Calculated properties

Crystal  Symmetry  Functional  Result  experiment
orthorhombic MgNiIr  Imma, orthorhombic  r²SCAN  mass per unit volume 10.54 g/cm^3; decomposition energy (negative if stable) 15 meV per atom; E_coh 4.77 eV/atom; density of states at the Fermi level 0.68 per eV per atom  -
tetragonal ScSnO  P4/nmm, tetragonal  PBEsol  mass per unit volume 5.83 g/cm^3; decomposition energy (negative if stable) 77 meV per atom; density of states at the Fermi level 0.26 per eV per atom  -
orthorhombic InTe3  Cmcm, orthorhombic  r²SCAN+rVV10  mass per unit volume 6.73 g/cm^3; decomposition energy (negative if stable) 79 meV per atom; E_coh 2.73 eV/atom; density of states at the Fermi level 0.35 per eV per atom  -
rhombohedral Rb2Ba(CO3)2  R-3m, rhombohedral  r²SCAN+rVV10  mass per unit volume 3.84 g/cm^3; decomposition energy (negative if stable) 29 meV per atom; E_coh 5.47 eV/atom  -
orthorhombic ZnGeN2  Pna2_1, orthorhombic  r²SCAN  mass per unit volume 6.05 g/cm^3; decomposition energy (negative if stable) -231 meV per atom; E_coh 4.04 eV/atom  -
monoclinic BaPt2Sb2  C2/m, monoclinic  r²SCAN+rVV10  mass per unit volume 10.67 g/cm^3; decomposition energy (negative if stable) -52 meV per atom; E_coh 4.91 eV/atom; density of states at the Fermi level 0.49 per eV per atom  -
trigonal Sc2CoAgSn2  P3m1, trigonal  r²SCAN+rVV10  mass per unit volume 6.92 g/cm^3; decomposition energy (negative if stable) 41 meV per atom; E_coh 4.39 eV/atom; density of states at the Fermi level 0.52 per eV per atom  -
rhombohedral Ge4As2Te7  R-3m, rhombohedral  r²SCAN+D4  mass per unit volume 6.27 g/cm^3; decomposition energy (negative if stable) 47 meV per atom  density = 6.3 g/cm³ (trigonal, X-ray density)